{"compound": "AlAs0.25P0.75/In0.25Al0.75As0.1875P0.8125 heterojunction, pseudomorphic on AlAs0.25P0.75(001)", "method": "HSE06 with spin–orbit coupling", "conduction band offset of In0.25Al0.75As0.1875P0.8125 with respect to AlAs0.25P0.75 [eV]": 0.091, "valence band offset of AlAs0.25P0.75 with respect to In0.25Al0.75As0.1875P0.8125 [eV]": -0.192, "computed bandgap of AlAs0.25P0.75 [eV]": 2.113, "computed bandgap of In0.25Al0.75As0.1875P0.8125 [eV]": 2.012}